crystal; functional; remark; VBO (InGaAs2 − CuGaTe2) [eV]; CBO (InGaAs2 − CuGaTe2) [eV]
tetragonal InGaAs2(100) [zincblende (110)] deposited on tetragonal CuGaTe2(110); r2SCAN+rVV10; not checked against measurements; -0.40; -0.78